DFT results

magnesium manganese nitride (Mg3MnN3) (Cmcm)
functional: r2SCAN
avg. Bader charge (Mg): 1.70 e
avg. Bader charge (Mn): 0.72 e
avg. Bader charge (N): -1.94 e

Nb3Ag intermetallic (Cmmm)
functional: r2SCAN
g(EF): 0.67 per eV per atom

Ca3MgAl8 intermetallic (R3m)
functional: r2SCAN
absorption cross section per particle volume (C_abs/V) for a small sphere immersed in water, 400 to 700 nm: 14 μm²/μm³
absorption cross section per particle volume (C_abs/V) for a small sphere immersed in water, 700 to 1350 nm: 4.0 μm²/μm³

thallium thulium selenide (TlTmSe2) (R-3m)
functional: r2SCAN+rVV10
remark: 4f levels left out
calculated volume deformation potential of the minimum direct band gap: 0.33 eV
hydrostatic bulk modulus: 48.1 GPa

AgGa2Al6 intermetallic (C2/c)
functional: r2SCAN
ħω_p: 5.70 eV
rms electron group velocity at EF: 7.72 ×10⁵ m/s
electrical resistivity times electron MFP: 12.6 ×10⁻¹⁶ Ω m²
minimum plasma frequency: 5.43 eV
ħω_p (max): 5.94 eV
product of bulk resistivity and mean free path (ρ0λ) along the optimal axis: 12.2 ×10⁻¹⁶ Ω m²

RbNa3SnO4 (I41/a)
functional: r2SCAN
Rb 4p electron count per atom (filled states): 6.0
occupied Rb 4p band center relative to the valence band maximum: -9.40 eV
Sn 5s electron count per atom (filled states): 0.9
occupied Sn 5s band center relative to the valence band maximum: -7.26 eV
Sn 5p electron count per atom (filled states): 1.0
occupied Sn 5p band center relative to the valence band maximum: -2.07 eV

Ni14SiP (P4/mmm)
functional: r2SCAN
ħω_p: 3.64 eV
rms electron group velocity at EF: 2.01 ×10⁵ m/s
electrical resistivity times electron MFP: 10.1 ×10⁻¹⁶ Ω m²
minimum plasma frequency: 3.51 eV
ħω_p (max): 3.70 eV
product of bulk resistivity and mean free path (ρ0λ) along the optimal axis: 9.71 ×10⁻¹⁶ Ω m²

CaMg3Ni (Cmmm)
functional: r2SCAN
V/N: 22.2 A^3/atom

rubidium potassium cadmium bromide (RbK2CdBr5) (I4/mcm)
functional: r2SCAN+rVV10
ab-plane hole mass: 3.3 m0
c-axis hole effective mass: 5.2 m0

Bi2Tl3SbSe6 (C2/m)
functional: r2SCAN+rVV10
ΔEf: -0.46 eV per atom

Ag3RhF6 (Fmmm)
functional: r2SCAN
electron band mass: 0.62 m0

CaMg3 intermetallic (Fm-3m)
functional: r2SCAN
shear modulus: 19.2 GPa
Young's modulus: 48.1 GPa
Poisson's ratio (μ): 0.25
density: 1.81 g/cc
hydrostatic bulk modulus: 32.3 GPa
AU: 2.4